MoVS2Se2 (R3m), biaxially strained by -2.4% in the (0001) plane
functional: PBEsol+DMFT
largest lasting moment of a d shell in the paramagnet: 0.456 μB
largest instantaneous moment of a d shell: 1.829 μB
mass enhancement of the quasiparticles: 1.441

SnHf3 (Pm-3n)
functional: HSE06 hybrid DFT
volume: 21.5 Å³ per atom

PbU (Pm-3m)
functional: PBEsol+SOC
calculated band gap: 0.00 eV

Y7Ir2Te2 (Imm2)
functional: r2SCAN meta-GGA
volume: 27.0 Å³ per atom

Zr4Sr3BaO12 (Amm2)
functional: r2SCAN meta-GGA
mean electron effective mass: 0.64 electron masses

W4Ta3ReSn4 (Amm2), on the lattice of W4ReMo3Sn4
functional: GGA-PBEsol
density of states within about 0.4 eV of the Fermi level: 0.544 states/eV per atom

MgAg2SiOSe3 (Cm)
functional: r2SCAN meta-GGA
formation energy: -0.89 eV per atom

RuTiBr6 (P-31m)
functional: HSE06 hybrid DFT
calculated smallest direct gap: 1.582 eV